Task: estimate the r²SCAN+rVV10 shifted to the HSE06 gap result for Li2PbCdBr6 in R3.
Answer: direct absorption onset at α = 1 μm⁻¹ 4.12 eV, computed offset of the absorption onset above the band gap 0.17 eV, direct absorption onset at α = 10 μm⁻¹ 4.14 eV, α$_{dir}$(589 nm) 0.00 per μm and ideal solar conversion efficiency of a 0.5 micron thick PV cell without phonon-assisted absorption 0.0 %

Q: What does r²SCAN+rVV10 give for Sn$_{4}$InTe$_{5}$ in #166?
A: The real permittivity ε′ at 633 nm is -17 and the imaginary part of the relative permittivity at 633 nm is 55.

Task: estimate the DFT-r2SCAN result for TiMg in #129.
Answer: absorptive part of the interband relative permittivity at 3 eV 14 and absorptive part of the interband relative permittivity at 5 eV 6.1

Task: estimate the r²SCAN+rVV10 result for ScSbTe in #139.
Answer: wavelength of the reflectance dip 500 nm and dip reflectance 47 %